ordered Ba0.2Sr0.8O (I4/mmm, #139) | r2SCAN+rVV10 | E_f: -2.97 eV per atom
Ti2Ta5Ga3C4 (R-3m, #166) | DFT-r2SCAN | E_f: -0.67 eV per atom
Cr2V5O8 (C2/m) | r2SCAN+U | magnetization M: 0.20 μB per atom
Cs2Au3In (Pmma, #51) | DFT-PBE | atomic volume: 32.3 Å³ per atom
Fe3Ni (Pm-3m, #221) | DFT-r2SCAN | computed energy band gap: 0.00 eV
CsBi2CuS4 (Cmc2_1, #36) | DFT-PBE | crystal density: 5.59 g/cm^3 | ΔE vs. competing phases: 23 meV per atom | cohesive energy per atom: 3.25 eV per atom
Nowotny–Juza LiCdAs, no spin | DFT-r2SCAN | E_f: -0.59 eV per atom
EuAuGe (P-6m2, #187) | DFT-r2SCAN | highest magnetic moment on any atom: 6.78 Bohr magnetons | net magnetization: 0.00 T | absolute spin polarisation at the Fermi level: 0.0 % | energetic preference for ferromagnetism over the lowest-lying alternative ordering: -5 meV per magnetic atom